Q: What does r2SCAN give for a Ga atom (neighbours O at 1.81, 1.85, 1.87 and 1.90 Å; nearest metal Ga at 3.19 Å; 6.79 Å from the defect) at an O vacancy holding one H (charge 0; as H on metal; the missing O was bonded to 1 In, 2 Ga and 1 Zn; nearest metals Ga at 1.8 Å, Zn at 2.1 Å, In at 2.3 Å, Ga at 2.5 Å and Ga at 3.5 Å) in amorphous indium gallium zinc oxide with an atomic ratio of In:Ga:Zn = 1:4:1 (remark: not checked against measurements; a learned potential made the glass; it may ionize in a larger cell; this method's Ga and In couplings were 30 to 70% too small in two measured radicals; the isotropic part lacks core polarization; this form is never the stable one in HSE06)?
A: The ⁶⁹Ga isotropic hyperfine coupling constant is 211 MHz, the smallest-magnitude principal component of the ⁶⁹Ga HFC tensor is 207 MHz, the ⁶⁹Ga hyperfine coupling A_yy (intermediate-magnitude principal value) is 208 MHz and the ⁶⁹Ga hyperfine principal value (largest in magnitude) is 219 MHz.

Task: estimate the rev-vdW-DF2 result for MoOF on the (321) surface of molybdenum.
Answer: shortest Mo-Mo bond length at the adsorbate/surface interface 2.48 Å, shortest F–Mo bond length between adsorbate and surface 2.21 Å, shortest O–Mo bond length between adsorbate and surface 2.02 Å, length of the Mo–F bond in the adsorbed state 2.02 Å and length of the Mo–O bond in the adsorbed state 1.98 Å

Q: What does r2SCAN ΔSCF give for the Al_Zr-Al_Zr associate in ordered Hf0.5Zr0.5O2 (#7) (polar orthorhombic phase, Hf and Zr in alternate (001) planes, charge -2, atom: O with 1 Al at 1.85 Å and 2 Hf at 2.01 to 2.13 Å, 1.8 Å from the defect) (remark: such values missed their lab check)?
A: The O 1s XPS chemical shift vs. the equivalent site in the defect-free crystal is -1.04 eV, the O 1s binding energy minus its site-averaged value in the defect-free lattice is -0.82 eV, the initial-state term of ΔE_B(O 1s) (defective minus perfect crystal, same site) is -1.29 eV and the core-hole screening component of the oxygen 1s XPS chemical shift vs. the same crystallographic site in the defect-free crystal is 0.25 eV.

Q: What does r2SCAN+rVV10//rev-vdW-DF2 give for cyclo[CCCHCHCHCH] adsorbed on silicon-terminated C54-TiSi2(111) (remark: the same calculation in rev-vdW-DF2 missed its lab check)?
A: The formation energy with CH4(g) and H2(g) as reference states is 7.25 eV.

Task: estimate the r2SCAN result for a Ga atom (bonded to 4 O; 3.30 Å from the defect) at an O vacancy (charge +2; the missing O was bonded to 2 In and 2 Zn; nearest metals Zn at 2.1 Å, In at 2.4 Å, In at 2.5 Å, Zn at 2.5 Å and In at 3.2 Å) in amorphous indium gallium zinc oxide with an atomic ratio of In:Ga:Zn = 3:1:2 (remark: such values missed their lab check; a learned potential made the glass; the sign means little, as η is near 1).
Answer: nuclear quadrupole coupling constant C_Q of ⁷¹Ga -13.5 MHz and electric field gradient asymmetry parameter 0.91

Q: What does LDA + Landauer transport give for Co substituting for Al at the Σ3 (111)[1-10] symmetric tilt grain boundary in CsCl-type RuAl (6.49 solute atoms per nm²) (remark: the same calculation in r2SCAN missed its lab check on pure metals' clean boundaries; what a magnetic solute adds depends strongly on the functional; may not be converged; its magnetic state is unsure)?
A: The added area-specific resistance vs. the undoped boundary is 0.66 fΩ m², the ASR (area-specific resistance) is 2.15 fΩ m², the R̄ is 74.8 % and the ballistic Landauer conductance per unit area is 0.3475 ×10¹⁵ S/m².

Task: estimate the RPBE ΔSCF on r2SCAN+rVV10 geometries result for a surface Rh atom (bonded to 9 Rh, and to N of the adsorbate; 0.2 Å above the adsorbate-free surface's top heavy atom; one of 2 alike) beside intact adsorbed SiMe2(NMe2)2 on adsorbate-free Rh (111) facet (coverage 1.01 per nm²) (remark: its lab check passed, but had no case like this).
Answer: rhodium 3d5/2 electron binding energy below the Fermi level after calibration against a single experimental peak 307.02 eV and Rh 3d5/2 core-level shift with respect to the substrate line -0.20 eV

Task: estimate the RPBE//r2SCAN+rVV10 result for the reaction H* + H* → H2(g) (recombinative desorption) at the two atoms of one dimer (Si-H and Si-H) on otherwise clean Si0.5Ge0.5 (001) surface with its 2×1 reconstruction (2.46 nm² cell) (remark: r2SCAN+rVV10 missed its lab check on barriers; one random arrangement of the alloy).
Answer: E_a 2.30 eV and reverse reaction barrier relative to the adsorbed product state 0.70 eV

Q: What does transition-state theory on r2SCAN+rVV10 give for the reaction [C5H6O2]H* + Ru(EtCp)(dmpd) → [C5H6O2]Ru(EtCp)* + Hdmpd (Ru(EtCp)(dmpd) = (2,4-dimethylpentadienyl)(ethylcyclopentadienyl)ruthenium) at a full inhibitor layer of acetylacetone (enol) (bound by Hacac → C5H7O2* + ½ H2; 2.5 per nm²) on bare Ru(0001) (1.57 nm² cell, gas at 10 Pa) (remark: not checked against measurements; from a constrained structure, not a true saddle; the top may be a constrained point on the way into the layer; with estimated vibrations)?
A: The log10(ν / s⁻¹) of the reaction out of the adsorbed state at 250 °C is 14.0 and the log10 of the surface reaction rate constant relative to the adsorbed state, k in s⁻¹, T = 250 °C is -5.3.

Task: estimate the r2SCAN result for an O atom (bonded to 2 Ga and 1 Zn at 1.82 to 2.00 Å) in amorphous Ga-Zn oxide (Ga:Zn = 2:1) (defect-free, quenched sample 1) (remark: such values missed their lab check; a learned potential made the glass).
Answer: ¹⁷O NMR quadrupolar coupling parameter C_Q 4.90 MHz and electric field gradient asymmetry parameter 0.72

Task: estimate the PBEsol on HSE06 geometries result for the V_Ga defect in cubic gallium monoarsenide (charge 0, spin 3/2, about C3v symmetry, nucleus: As with 4 Ga at 2.45 to 2.47 Å, 6.9 Å from the atom with the most spin, mean of 6 alike) (remark: not a gapped ground state in this method).
Answer: ⁷⁵As nuclear quadrupole coupling constant 10.3 MHz and ∫(ρ↑ − ρ↓) dV over the atom's Voronoi cell 0.043 electrons

Q: What does PBEsol give for the band of the symmetric Si-C stretch of CH3 bonded to Si (mixed with the motion of the slab's own bonds; one mode per cell) at the reacting site after the step O-H* + SiMe3(OEt) → O-SiMe3* + EtOH on amorphous SiO2 surface model (OH coverage = 4.1 nm⁻²) (1.5 nm² cell) (remark: one small patch, and a learned potential made the glass; the product may have lower forms)?
A: The avg. bond length (stretching bonds) is 1.861 Å.

Task: estimate the LDA result for monoclinic (P21/c) HfO2 with Y on 6.25% and Gd on 6.25% of cation sites and compensating vacancies on 3.12% of O sites (stress-free, one quasi-random Hf28Y2Gd2O62 cell) (remark: not checked against measurements).
Answer: ε_∞ (mean) 4.85

Q: What does r2SCAN molecular dynamics give for the recoil ejection of NH from the surface of β-Si3N4(0001) with 6.0 Cl and 6.0 NH per nm² (kick along the outward normal to the group NH as a whole, which has 2 N-Si bonds to the surface and whose N lies 1.88 Å below the highest atom, 1.50 nm² cell at 0 K, one trajectory after a recoil of 11.86 eV)?
A: The restoring force on NH at 150.34 fs is -0.13 eV/Å, the restoring force on NH at 190.84 fs is -0.10 eV/Å and the restoring force on NH at 222.34 fs is -0.05 eV/Å.

Q: What does r2SCAN+rVV10 give for the reaction O-H* + Sn(tBu)(NMe2)3 → O-Sn(tBu)(NMe2)2* + HNMe2 (first ligand exchange) on hydroxylated wurtzite ZnO(0001) with 5.6 bridging OH/nm² (1.08 nm² cell) (remark: the polar slab has an unscreened field)?
A: The net Bader charge of the reacting H atom at the saddle point is 0.55 e, the net Bader charge of the reacting Sn atom at the saddle point is 2.14 e and the net Bader charge of the reacting N atom at the saddle point is -1.20 e.

Q: What does LDA give for a stack of α-In2Se3 (fourfold side down), α-In2Se3 (fourfold side down) and α-In2Se3 (fourfold side up) (bottom to top) in AbBcA BcCaB CbAaC stacking (sites lettered from the bottom, anions in capitals) (remark: not checked against measurements)?
A: The lattice constant (fixed at the monolayer value) is 3.982 Å.

Task: estimate the HSE06 on r2SCAN geometries result for an O atom (bonded to 1 In, 1 Ga and 2 Zn; 3.47 Å from the defect) at interstitial H (charge +1; as a hydroxyl; nearest metals Ga at 2.3 Å, Zn at 2.6 Å, Zn at 2.7 Å, Ga at 2.9 Å and In at 3.1 Å) in amorphous InGaZnO4 of low density (5.53 g/cm³) (remark: such values missed their lab check; a learned potential made the glass).
Answer: ¹⁷O NMR quadrupolar coupling parameter C_Q 3.62 MHz

Q: What does HSE06 + Boltzmann transport with a constant mean free path give for Y3Ge4 (yttrium germanide) (#63) (r2SCAN structure, axes a < b < c) (remark: the same calculation in r2SCAN missed its lab check)?
A: The apparent carrier concentration from the magnitude of the mean Hall coefficient at 295 K is 0.913 ×10²² cm⁻³ and the Hall mobility at 295 K normalized to a 1 nm mean free path is 2.35 cm2/V·s.

Task: estimate the PBE0-D3(BJ)//ωB97X-D3(BJ) result for the gas-phase dissociation Nb(OH)2 → Nb(OH) + OH (remark: not checked against measurements).
Answer: bond dissociation energy at 0 K 5.37 eV

Task: estimate the PBEsol result for pseudomorphic V/ML-MoS2, where ML denotes a single layer of MoS2 (remark: the same calculation in r2SCAN+rVV10 missed its lab check on wetting).
Answer: energy per atom to add ML 1, referenced to strain-free bulk metal (negative if wetting) 1.48 eV, energy per atom to add ML 2, referenced to strain-free bulk metal 0.39 eV, energy per atom to add ML 3, referenced to strain-free bulk metal 0.45 eV and difference in surface energy between the 1 ML-covered and clean substrate, film atoms referenced to the bulk metal 2.77 J/m2

Task: estimate the r2SCAN result for Si diffusion by exchange with a vacancy in scandium trialuminide (#221) (on Al's site, paired with a vacancy of Al).
Answer: QTAIM charge of Si in the ground-state configuration -1.58 e, m_Si, lowest-energy state 0.0 μ_B, defect relaxation volume in the ground state -5.0 Å^3, d_min(Si-Sc) in the lowest-energy configuration 2.81 Å and d_min(Si-Al) in the lowest-energy configuration 2.87 Å

Task: estimate the HSE06 (relaxed in HSE06) result for interstitial H in non-crystalline In-Zn oxide of metal ratio In:Zn = 1:2 (156-atom sample no. 2) (remark: a learned potential made the glass; the activation energy is too high, to judge by measurements; corrected for the glass's own relaxation).
Answer: migration energy for long-range transport measured from the global-minimum site, charge state +1 1.47 eV

Task: estimate the r2SCAN result for the H_i-H_i associate in anatase (titanium(IV) oxide) (charge +2, C2h symmetry, atom: the other of the defect's two H, with 1 O as neighbours).
Answer: on-site IFC along the stiffest principal axis (rest of the lattice fixed) 44.6 eV/Å², middle eigenvalue of the on-site force-constant matrix with all other atoms held fixed 3.05 eV/Å², on-site force constant along the softest direction (all other atoms fixed) 2.06 eV/Å² and decrease in harmonic zero-point energy on replacing hydrogen with deuterium 90 meV

Task: estimate the scalar-relativistic MP2 result for an isolated neutral Li–Hg atom pair (lowest electronic state found, relative to the separate atoms) (remark: not checked against measurements).
Answer: interaction potential at an internuclear distance of 2.2 Å 0.523 eV, interaction potential at an internuclear distance of 2.4 Å 0.206 eV and interaction potential at an internuclear distance of 2.6 Å 0.055 eV